{"compound": "CrSeCl", "space_group": "Pmmn", "method": "r2SCAN+rVV10", "volumetric mass density [g/cm3]": 4.31, "decomposition energy ΔEd (compound minus competing phases) [meV per atom]": 9, "E_coh [eV/atom]": 3.75}
{"compound": "half-Heusler ZrCoSb", "space_group": "F-43m", "method": "DFT-PBE", "computed VBM–CBM gap [eV]": 1.07}
{"compound": "Li2SnO3", "space_group": "C2/m", "method": "DFT-PBE", "atomic volume [A^3/atom]": 10.3}
{"compound": "CsCuThSe3", "space_group": "Cmcm", "method": "r2SCAN+rVV10", "volumetric mass density [g/cm3]": 6.11, "E_coh [eV/atom]": 4.79}